Simulation summary

Within r2SCAN molecular dynamics, one impact of a neutral 25 eV Ar atom on mixed Cl/F-terminated Si(100)-(2×1) made by exchanging 6.8 Cl per nm² for F on dimers fully capped with one Cl per dimer atom (incident along the normal, aimed at a point 0.1 Å from the highest Si atom, on a line that passes 0.59 Å from F 1.5 Å above the top and 0.10 Å from Si at the top, slab at 0 K, depths below the host's highest atom, negative above it) (remark: one trajectory, not a mean) is found to have a depth of the projectile (at 63.8 fs) of -1.10 Å, a depth of the projectile (at 104.9 fs) of -0.97 Å, a depth of the projectile (at 146.2 fs) of -1.37 Å, a depth of the projectile (at 215.2 fs) of -2.61 Å and a depth of the projectile (at 248.2 fs) of -3.25 Å.